Calculated properties

Within PBE0-D3(BJ)//ωB97X-D3(BJ), the gas-phase protolysis Pt(CH3)3Cp + CH3SH → Pt(CH3S)(CH3)2Cp + CH4 (remark: the same calculation in ωB97M-V missed its lab check on activation energies) is found to have an enthalpy barrier at 298 K with respect to the free reactants on the singlet potential energy surface of 115.9 kJ/mol.

the gas-phase protolysis Ta(CH3O)3Cl2 + CH3OH → Ta(CH3O)4Cl + HCl was studied in ωB97M-V//ωB97X-D3(BJ) (remark: this method missed its lab check on activation energies; the saddle lies below the separated products), where its enthalpy barrier at 298 K with respect to the free reactants on the singlet potential energy surface equals -7.9 kJ/mol.

Within CCSD(T)//ωB97X-D3(BJ), the gas-phase abstraction Ga(CH3)3 + NH2 → Ga(CH2)(CH3)2 + NH3 (remark: the same calculation in ωB97M-V missed its lab check on activation energies; its basis overbinds saddles with such heavy atoms, so the barrier is probably too low) is found to have an enthalpy of activation at 298 K (doublet pathway, from separated reactants) of 12.7 kJ/mol.

the gas-phase abstraction Al(CH₃CH(CH₃)O)(CH₃)₂ + CF₃ → Al(CH₃CH(CH₂)O)(CH₃)₂ + CHF₃ was studied in ωB97M-V//ωB97X-D3(BJ) (remark: this method missed its lab check on activation energies), where its enthalpy of activation at 298 K (doublet pathway, from separated reactants) equals 21.0 kJ/mol.